We ran QSGW on LiGaSeS [I212121] and found that its calculated minimum direct band gap is 4.731 eV. When Cd3In2GaP3Se3 [Cm] (at 3 gigapascals) is calculated with HISS+SOC, the calculated minimum direct band gap is 2.021 eV. We ran r²SCAN+rVV10 on InGa3As3Sb [Pm] (on the lattice of InGa3P3Sb) and found that its calculated minimum direct band gap is 0.186 eV. When K2PdH6 [Fm-3m] (in the Rb2PdH6 lattice) is calculated with r²SCAN+D3(BJ)-ATM, the calculated minimum direct band gap is 3.986 eV. We ran B1WC on Ga2PSb [Pmn21] and found that its calculated minimum direct band gap is 0.725 eV. We ran GW (G0W0 from r²SCAN) on In2Al3As5 [R3m] and found that its calculated minimum direct band gap is 1.665 eV. When LiHfIrGe [F-43m] (+1.5% shear strain between [001] and [110]) is calculated with HSE06 hybrid DFT, the calculated minimum direct band gap is 2.192 eV. When SiGe [Cm] is calculated with r2SCAN meta-GGA, the calculated minimum direct band gap is 1.237 eV. We ran DD-RSH-CAM on K2NaLuF6 [I4/m] (in the Rb2NaLuF6 lattice) and found that its calculated minimum direct band gap is 13.28 eV. We ran HISS on HgZn3S2Se2 [Pm] and found that its calculated minimum direct band gap is 2.315 eV. When RbScIn2Cl6 [R3] is calculated with DD-r²SCANH, the calculated minimum direct band gap is 5.146 eV. We ran HSE06 hybrid DFT on Bi2Sb4O8Se [P-1] (in the Bi2Sb4O8S lattice) and found that its calculated minimum direct band gap is 2.754 eV.